[r2SCAN] amorphous In-Ga oxide (In:Ga = 2:1), O atom (bonded to 1 In and 2 Ga; 2.86 Å from the defect) at interstitial H (charge +1; as a hydroxyl; nearest metals Ga at 2.4 Å, In at 2.7 Å, Ga at 2.8 Å, Ga at 3.0 Å and In at 3.2 Å) (remark: not checked against measurements; a learned potential made the glass; without the cell's charged background, about 0.2 eV higher per unit of positive charge; with the core hole its sign may differ): O 1s BE shift (initial state only) vs. mean O BE of the defect-free film = -0.05 eV, O 1s binding energy shift in the initial-state approximation, relative to the same atom without the defect = 0.06 eV
[r2SCAN] monoclinic hafnium oxide, N interstitial, spin-polarized, total moment 0 μB at charge state -1 and 1 μB at charge state -2 (remark: one charge is never the lowest (negative U); from an extrapolated curve; such values missed their lab check): Franck–Condon energy E_FC in final charge state -2, from the ground-state geometry of initial charge state -1 = 3.23 eV
[ωB97M-V//r²SCAN+rVV10] methylated amorphous SiO2 (a model of SiOCH), with 2.8 Si-CH3 and 1.4 OH per nm², reaction Ru(dmbd)(CO)3 → Ru(dmbd)(CO)2* + CO (Ru(dmbd)(CO)3 = tricarbonyl(2,3-dimethylbutadiene)ruthenium) at a full inhibitor layer of (dimethylamino)trimethylsilane (bound by SiMe3(NMe2) + H* → SiC3H9* + C2H7N; 0.7 per nm²), 1.45 nm² cell (remark: not checked against measurements; from a constrained structure, not a true saddle; one patch of a glass that a learned potential made; the slab may have a lower form): transition-state energy relative to the separated reactants = 0.99 eV, activation barrier from the adsorbed state = 1.67 eV, transition-state energy difference between the inhibited and uninhibited surfaces (inhibited − uninhibited, each at its best site) = 0.07 eV
[LAK on r²SCAN geometries] amorphous In-Ga-Zn oxide (In:Ga:Zn = 2:3:1), In atom (bonded to 5 O and 1 H; to 5 O without the defect; 2.17 Å from the defect) at an O vacancy holding two H (charge 0; as two H on metals; the missing O was bonded to 2 In, 1 Ga and 1 Zn; nearest metals In at 1.8 Å, Ga at 2.1 Å, Zn at 2.4 Å, In at 2.4 Å and In at 3.4 Å) (remark: such values missed their lab check, which had only other elements; a learned potential made the glass; the sign means little, as η is near 1): ¹¹⁵In NQCC (C_Q) = -176 MHz
[r2SCAN] a-In–Ga–Zn–O with cation ratio In:Ga:Zn = 10:1:1, O atom (bonded to 2 In and 1 Ga; 3.06 Å from the defect) at interstitial H (charge -1; as a hydroxyl; nearest metals In at 2.6 Å, Ga at 2.7 Å, In at 2.7 Å, In at 2.7 Å and In at 2.8 Å) (remark: such values missed their lab check; a learned potential made the glass; it may ionize in a larger cell; metals trap two of the electrons, and in HSE06 such forms are almost never as stable as charge +1): ¹⁷O quadrupolar coupling constant C_Q = -3.53 MHz, asymmetry η_Q of the quadrupole coupling tensor = 0.72
[r²SCAN+rVV10] polar orthorhombic (Pca21) ZrO2 with 12.5% Ge on the cation sites, the dopants filling adjacent cation planes in turn, normal to the a axis, Zr28Ge4O64 cell at its equilibrium lattice parameters (remark: not checked against measurements): orientationally averaged ε_∞ = 4.98
[r²SCAN+rVV10] hydroxylated α-Al2O3(0001), with 15.3 bridging OH per nm², band of the bend of OH bonded to two Al (mixed with the rock of CH3 bonded to Si; the 3rd highest in wavenumber of 3 such; 2 modes per cell) at the reacting site after the step O-H* + SiMe3Cl → O-SiMe3* + HCl, 1.4 nm² cell (remark: the product may have lower forms): contrib. of named motion to band = 62 %
[r²SCAN + Boltzmann transport with a constant mean free path] orthorhombic lutetium tritelluride (Cmcm), structure optimized with r2SCAN, axes chosen so that b > c > a (remark: not checked against measurements; without dispersion, so weakly bound layers or chains may lie too far apart): transverse orbital magnetoresistance Δρ/ρ at Bλ = 100 T nm (averaged over three axes) = 1.5 %, transverse orbital magnetoresistance Δρ/ρ at Bλ = 1000 T nm (averaged over three axes) = 80 %, orbital Δρ/ρ (B ∥ I, three-axis average, Bℓ = 100 T nm) = 0.68 %, orbital Δρ/ρ (B ∥ I, three-axis average, Bℓ = 1000 T nm) = 16 %